DFT results

- C13H6F4O4Te [P212121]: r2SCAN+D3(BJ) (remark: without LO-TO splitting) highest phonon wavenumber at q = 0 (without LO–TO splitting) 3248 1/cm